First-principles data

Task: estimate the DFT-r2SCAN result for PtLa (space group Cmcm) (remark: not checked against measurements).
Answer: squared Drude plasma energy (along a) 27.3 eV², squared Drude plasma energy (along b) 21.0 eV² and squared Drude plasma energy (along c) 36.7 eV²

Q: What does r2SCAN+rVV10 give for one Ag atom on free-standing pristine monolayer 1H-WSe2 (at the transition state for passing through)?
A: The deformation energy of the sheet is 6.02 eV.

Task: estimate the harmonic transition-state theory on rev-vdW-DF2 result for the reaction BO* → B* + O* on Al-terminated Al3Ti(110) (remark: this method missed its lab check on barriers; the surface itself rearranges).
Answer: log10 of the backward rate constant in s⁻¹ (300 °C, per site at unit coverages) 4.7

Q: What does DFT-r2SCAN give for amorphous indium gallium zinc oxide (In:Ga:Zn = 2:3:1 in atomic ratio) with interstitial hydrogen (charge: -1, species: hydroxyl, metal neighbors of O: Zn 2.01 Å, Ga 2.16 Å, In 2.31 Å, H to next O: 2.56 Å) (remark: a learned potential made the glass; this method's wavenumbers just missed their lab check)?
A: The harmonic O-H stretch wavenumber is 3657 cm-1, the O-H bond length is 0.967 Å and the Bader charge of H is 0.52 e.

Task: estimate the ωB97X-D3(BJ) result for gaseous WF(OH)⁻ (quartet, anion of: fluoro(hydroxo)tungsten).
Answer: harmonic wavenumber (mode 1 of 6 in ascending order) 32 cm-1, harmonic wavenumber (mode 2 of 6 in ascending order) 152 cm-1, harmonic wavenumber (mode 3 of 6 in ascending order) 536 cm-1, harmonic wavenumber (mode 4 of 6 in ascending order) 610 cm-1, harmonic wavenumber (mode 5 of 6 in ascending order) 667 cm-1 and harmonic wavenumber (mode 6 of 6 in ascending order) 3798 cm-1

Q: What does harmonic transition-state theory on r2SCAN+rVV10//rev-vdW-DF2 give for CH3NCH2(ads) → CH3NCH(ads) + H(ads) on Ti5Si3(0001) with mixed Si/Ti termination (remark: the same calculation in rev-vdW-DF2 missed its lab check on barriers; run without spin, with rev-vdW-DF2's change with spin added; the program warned about an electronic state)?
A: The log10 of the forward rate constant in s⁻¹ (200 °C) is 9.2, the log10 of the forward rate constant in s⁻¹ (300 °C) is 9.9, the log10 of the forward rate constant in s⁻¹ (400 °C) is 10.4, the log10 of the backward rate constant in s⁻¹ (300 °C, per site at unit coverages) is -5.0 and the log10 of the reaction probability per collision from the gas (300 °C) is 0.0.

Q: What does transition-state theory on optB88-vdW//r2SCAN+rVV10 give for MoF6 adsorbed on a full inhibitor layer of trimethoxy(propyl)silane (bound by Si(nPr)(OMe)3 → SiC5H13O2* + CH2O* + ½ H2; 2.0 per nm²), less one molecule per cell, on clean W(110) surface (supercell area 1.48 nm², p_gas = 10 Pa) (remark: not checked against measurements; the reference layer relaxed to a lower form; with estimated vibrations)?
A: The log10 of the equilibrium fractional coverage by the intact molecule, ignoring reactions (400 °C) is 0.0.

Task: estimate the PBEsol ΔSCF on r2SCAN+rVV10 geometries result for an O atom (in C8H21HfO4; bonded to H, C and Hf; donating an H bond to O) of reacted Hf(OEt)4 (turned into C8H21HfO4 (with H from the slab, on O)) on α-cristobalite SiO2(101) surface with 4.9 single silanol groups per nm² (surface coverage 0.61 nm⁻²) (remark: not checked against measurements; other products may be lower).
Answer: core-level O 1s binding-energy shift (relative to O bonded to C and Hf in gaseous Hf(OEt)4) 1.93 eV

Q: What does transition-state theory on r2SCAN+rVV10 give for the reaction CoCp2 → Co(C5H5)* + C5H5* (CoCp2 = bis(cyclopentadienyl)cobalt) at a full inhibitor layer of butanethiol (bound by BuSH → C4H9S* + ½ H2; 6.1 per nm²), less one molecule per cell, on clean Cu(111) surface (supercell area 1.48 nm², p_gas = 10 Pa) (remark: not checked against measurements; a surface atom is drawn up, over an unknown barrier; from a constrained structure, not a true saddle; with estimated vibrations)?
A: The log10 of the prefactor of the reaction from the adsorbed state in s⁻¹ (250 °C) is 12.7 and the log10 of the rate constant of the reaction from the adsorbed state in s⁻¹ (250 °C) is -23.6.

Task: estimate the DFT-r2SCAN result for Pt on Au's site next to a vacancy of Au in Au (space group Fm-3m) (in the lowest form on its migration path) (remark: a rival form or path lies close; the same calculation in PBEsol missed its lab check).
Answer: relaxation volume -10.6 Å³

Q: What does RPBE give for Cu at the Σ11 (113)[1-10] symmetric tilt grain boundary in fcc Ir (one solute atom per 0.86 nm²) (remark: only its sign in r2SCAN was checked against measurements)?
A: The Rice-Wang change in the work of separation per solute atom (negative if embrittling) (solute at its most stable site on either fracture surface) is -0.72 eV.

Q: What does r2SCAN ΔSCF on r2SCAN+rVV10 geometries give for a surface Ru atom (bonded to 6 Al and 4 Ru, and to Cl and Hf of the adsorbate; 0.2 Å above the adsorbate-free surface's top heavy atom) beside reacted HfCl4 (split into Cl3Hf (on Al and Ru) and Cl (on Al and Ru)) on clean (110) surface of RuAl (surface coverage 1.00 nm⁻²) (remark: its lab check passed, but had no case like this; other products may be lower)?
A: The core-level Ru 3d5/2 binding-energy shift (relative to the substrate's own line) is 0.15 eV, the initial-state part of the Ru 3d5/2 shift (relative to the substrate's own line) is 0.21 eV and the final-state (screening) part of the Ru 3d5/2 shift (relative to the substrate's own line) is -0.06 eV.